formula; symmetry; theory; elastic constant C33 [GPa]; elastic constant C44 [GPa]; elastic constant C66 [GPa]
CeS; Fm-3m; vdW-DF3-opt2; 259; 29.2; 29.2